compound, system, method, largest displacement of a host atom [Å]
hexagonal molybdenum disilicide, "neutral Li interstitial (Li_i), 27 atoms/cell", DFT-PBEsol, 0.294